Computed values

DFT-r2SCAN predicts that tetragonal ThBeB5 [#99] has a volume of 10.5 Å3/atom.